Computed values

1. bare Mo(110), reaction MoCp2H2 → MoH(C5H5)2* + H* (MoCp2H2 = bis(cyclopentadienyl)dihydridomolybdenum) at a full inhibitor layer of (dimethylamino)trimethylsilane (bound by SiMe3(NMe2) → SiC5H14N* + ½ H2; 2.0 per nm²), less one molecule per cell,, 1.54 nm² cell: optB88-vdW//r²SCAN+rVV10 (remark: not checked against measurements) reaction energy (from the separated reactants to the adsorbed products) -3.11 eV
2. bare Ru(0001), reaction [C6H17N2Si]* + CoCp(CO)2 → [C6H17N2Si]Co(C5H5)(CO)* + CO (CoCp(CO)2 = dicarbonyl(cyclopentadienyl)cobalt) at a full inhibitor layer of bis(dimethylamino)dimethylsilane (bound by SiMe2(NMe2)2 → SiC6H17N2* + ½ H2; 1.9 per nm²), 1.57 nm² cell: r²SCAN+rVV10 (remark: not checked against measurements) reaction energy (from the separated reactants to the adsorbed products) 1.15 eV, reaction energy (from the separated reactants to the separated products) 1.46 eV